DFT results

When Hf3NiGe2 (Pnma) is calculated with PBEsol, the E_f is -0.7 eV per atom.

We ran PBEsol on Y₃ScIn₄ (P4/mmm) and found that its E_f is -0.5 eV per atom.

We ran r2SCAN+D3(BJ) on ordered InSbS₁.₅Te₁.₅ (R3m) and found that its E_f is -0.4 eV per atom.

We ran PET-MAD-S 1.6 (machine-learned potential) on CaScTaIr₂ (I-4m2) and found that its E_f is -0.7 eV per atom.

When Mo2SSe2Te (P-6m2) is calculated with rVV10, the E_f is -0.5 eV per atom.

When Sc₂MnRh₃ (P-3m1) is calculated with r²SCAN, the E_f is -0.9 eV per atom.

When Ca₄Pt₃ (R-3m) is calculated with PBEsol, the E_f is -0.8 eV per atom.

When K₃MgZn₂As₃O₁₂ (C2) is calculated with MACE-MPA-0 (machine-learned potential), the E_f is -1.8 eV per atom.

We ran HSE06 on Hf₄InC₂Sb (P-6m2) (remark: doubtful: it includes the strain energy of another functional's geometry) and found that its E_f is -0.8 eV per atom.

When Zr₇TaC₄N₄ (Pm) is calculated with HSE06, the E_f is -1.3 eV per atom.

We ran LDA on alpha-V₂O₅ (Pmmn) (remark: doubtful: it includes the strain energy of another functional's geometry) and found that its E_f is -2.5 eV per atom. In the lab, it shows a formation enthalpy of -1556 kJ/mol, or -2.3033 eV/atom (298 K).

When CoCu2 (P2/m) is calculated with PBEsol, the E_f is 0.1 eV per atom.

We ran PBEsol on Pb₆SeS₃Te₂ (C2) and found that its E_f is -0.5 eV per atom.

When Nb₇Mo (I4/mmm) is calculated with HSE06 (remark: doubtful: it includes the strain energy of another functional's geometry), the E_f is 0.0 eV per atom.

We ran rMS-RPBEl on ordered GaP₀.₂₅Sb₀.₇₅ (P-43m) and found that its E_f is -0.2 eV per atom.

We ran PBEsol on V₁₈CuNi₂P₃ (P3) and found that its E_f is -0.4 eV per atom.